Simulation summary

ordered WGe0.5Si0.5(11-20) in P-6m2, thickness t = 7.8 Å by GGA-PBEsol → density of states within about 0.2 eV of the Fermi energy 0.708 states/eV per atom
ordered Ta0.5Nb0.5N in Imm2 by PET-MAD-S 1.6 (machine-learned potential) → wavenumber of the lowest-lying optical phonon at the Brillouin zone centre (negative if imaginary) 209.8 cm⁻¹
ordered Ga0.5Al0.5P(11-20) in P3m1, thickness t = 5.8 Å by optB88-vdW → electron affinity χ 4.58 eV
ordered In0.25Ga0.75Se, Hg_In in a sheet, 1-in-4 replacement by r²SCAN+rVV10 → cell spin magnetic moment 1 μ_B, largest local magnetic moment (spin contribution) 0.076 μ_B